DFT results

When ordered Cd0.2Zn0.8Te (space group I-4m2) (+1% biaxial strain in the (001) plane) is calculated with DFT (PBE), the volume per atom is 31 A^3/atom. When a two-dimensional (2D) nanosheet of CdCoBr4 (+2% biaxial strain in its plane) is calculated with DFT (PBE), the net magnetization is 0.5 μ_B/atom. We ran DFT (r2SCAN) on Zr2HfS6 (space group I4/mmm) (at 6 GPa) and found that its volume per atom is 19 A^3/atom. We ran DFT (PBEsol) on SbIn3O6 (space group R3) and found that its ΔHf is -1.5 eV per atom. When Ca3In (space group Fm-3m) (+0.75% biaxial strain in the (111) plane) is calculated with DFT (PBE), the D(E) averaged from about 0.2 eV below to about 0.2 eV above EF is 0.659 states/eV per atom, the ⟨vF⟩ is 4.487 10⁵ m/s, the strain-induced change in total energy is 0.815 meV/atom and the average of the two in-plane principal stresses (tension taken as positive) is 0.499 GPa. When MoV3Se8 (space group C2/m) (-1.6% biaxial strain in the (001) plane) is calculated with DFT (PBEsol), the unit-cell parameter a is 10.67 Å, the unit-cell edge length b is 6.469 Å, the cell length c is 6.270 Å, the crystal density is 6.760 g cm⁻³, the avg. NN distance rNN is 2.446 Å and the minimum first-shell distance around Se is 2.434 Å. We ran DFT (PBE) on CdTi2GeO6 (space group R3) and found that its volume per atom is 13 A^3/atom. We ran MACE-MPA-0 (machine-learned potential) on Hf2WMo3N6 (space group P3m1) (at 4.5 GPa) and found that its volume per atom is 11 A^3/atom.